Computed values

Calculations on a (010) slab of RbTlTe (rubidium thallium telluride) (space group Pnma, #62) (10.2 Å film) with r2SCAN+D3(BJ) yield an ionization potential of 3.9 eV.

Calculations on a $\mathrm{Se_{S}}$ center in chalcopyrite GaAgS$_2$ (space group I$\bar{4}$2d, #122) (1 in 16) with HSE06@PBE yield a theoretical widest gap near the Fermi level of 2.147 eV and a theoretical gap between filled and empty levels of 2.147 eV. In experiments on undoped GaAgS2 (chalcopyrite, I-42d), the band gap is 2.63 eV (direct).